Simulation summary

With hybrid DFT (HSE06), we obtain for C on Si's site next to interstitial Cu in alpha-quartz SiO2 (P3221) (charge 0, spin 1/2, about C2 symmetry, nucleus: O with 2 Si at 1.62 to 1.63 Å, 4.26 Å from the atom with the most spin, mean of 2 alike) a ¹⁷O A_iso of -1.42 MHz, a ¹⁷O anisotropic HFCC A_aniso (A∥ = A_iso + 2A_aniso) of -0.96 MHz, a C_Q(¹⁷O) of -4.96 MHz, an electric field gradient asymmetry parameter of 0.32, a spin-up minus spin-down electron count in the atom's Voronoi cell of 0.005 electrons and a net p-electron spin within the atom's projector augmented-wave sphere of 0.004 electrons.
Calculations on Mn on Hf's site in monoclinic HfO2 (P21/c) (charge -2, spin 5/2, about C1 symmetry, nucleus: O with 2 Hf at 1.96 to 2.05 Å and 1 Mn at 2.09 Å, 2.09 Å from the atom with the most spin) with PBEsol on HSE06 geometries yield a ¹⁷O A_iso of -8.19 MHz, a ¹⁷O anisotropic HFCC A_aniso (A∥ = A_iso + 2A_aniso) of -1.33 MHz, a C_Q(¹⁷O) of 0.26 MHz and a spin-up minus spin-down electron count in the atom's Voronoi cell of 0.068 electrons.
Calculations on Cl_O–V_Al in α-aluminum(III) oxide (charge -1, spin 1/2, about C1 symmetry, nucleus: O with 4 Al at 1.85 to 2.08 Å, 2.31 Å from the atom with the most spin) with hybrid DFT (HSE06) yield a ¹⁷O A_iso of -28.7 MHz, a ¹⁷O anisotropic HFCC A_aniso (A∥ = A_iso + 2A_aniso) of -19.6 MHz, a C_Q(¹⁷O) of 3.10 MHz, an electric field gradient asymmetry parameter of 0.53, a spin-up minus spin-down electron count in the atom's Voronoi cell of 0.111 electrons and a site-projected net spin of s character (PAW sphere) of 0.004 electrons.